{"formula": "bare TiN(100) against amorphous SiO2 terminated by 4.1 OH per nm²", "case": "initial uptake of (benzene)(1,3-cyclohexadiene)ruthenium after the inhibitor aniline (100 Pa; a layer with a one-molecule gap in each cell wherever it stays), precursor gas at 10 Pa", "xc": "transition-state theory on r²SCAN+rVV10 (no better than guessing on published processes)", "remark": "this method missed its lab check on sticking probabilities; first steps on ideal surfaces, not a film's selectivity; one patch of a glass that a learned potential made; the limits are for a further step that takes 1 s or no time; the slab has a lower form; this approach missed its lab check on selectivity; uptake on SiO2 may be too low; uptake on TiN(100) is rough", "lower limit of lg(r_TiN(100)/r_SiO2) at 150 °C": -24.8, "lower limit of lg(r_TiN(100)/r_SiO2) at 250 °C": -20.0, "lower limit of lg(r_TiN(100)/r_SiO2) at 350 °C": -16.7, "upper limit of log10 of the uptake rate on TiN(100) over that on SiO2 at 150 °C": -22.1, "upper limit of log10 of the uptake rate on TiN(100) over that on SiO2 at 250 °C": -15.2, "upper limit of log10 of the uptake rate on TiN(100) over that on SiO2 at 350 °C": -10.5}
{"formula": "gas-phase reaction Hf(CH3O)3Cp + Si(NH2)4 → Hf(NHSi(NH2)3)(CH3O)2Cp + CH3OH", "case": "second reactant: a molecular model of an amino group; surface modeled: silicon nitride", "xc": "transition-state theory with Eckart tunneling on ωB97M-V//ωB97X-D3(BJ)", "remark": "not checked against measurements; another of the model's groups binds in the highest saddle, which may lie too low; overstated, as the saddle lies below the reactants", "log₁₀ of the second-order rate constant (cm³ molecule⁻¹ s⁻¹) in the infinite-pressure limit at 100 °C": -17.2, "log₁₀ of the second-order rate constant (cm³ molecule⁻¹ s⁻¹) in the infinite-pressure limit at 200 °C": -17.1, "log₁₀ of the second-order rate constant (cm³ molecule⁻¹ s⁻¹) in the infinite-pressure limit at 300 °C": -17.0, "log₁₀ of the second-order rate constant (cm³ molecule⁻¹ s⁻¹) in the infinite-pressure limit at 400 °C": -16.9}
{"formula": "gas-phase reaction HfI4 + Si(NH2)(OSiH3)3 → Hf(NHSi(OSiH3)3)I3 + HI", "case": "second reactant: a molecular model of an amino group on oxide; surface modeled: silicon oxynitride", "xc": "ωB97M-V//ωB97X-D3(BJ)", "remark": "not checked against measurements; the pair has a much lower bound form, so the molecule may stay on the site instead; the new group bends back onto the metal, which a surface may not allow", "enthalpy of reaction at 298 K [kJ/mol]": -1.7, "Gibbs free energy of reaction at 100 °C and 1 bar [kJ/mol]": 19.0, "Gibbs free energy of reaction at 200 °C and 1 bar [kJ/mol]": 24.3, "Gibbs free energy of reaction at 300 °C and 1 bar [kJ/mol]": 29.5, "Gibbs free energy of reaction at 400 °C and 1 bar [kJ/mol]": 34.6}
{"formula": "Sn(NMe2)4 adsorbed on bare Rh(111)", "case": "coverage 1.01 per nm², reacted: split into SnC6H18N3 (on Rh) and C2H6N (on Rh), 1 Sn-N bond opened", "xc": "r²SCAN+rVV10", "remark": "this method missed its lab check; other products may be lower", "energy of reactive adsorption from the gas phase, negative for exothermic adsorption [eV]": -5.07}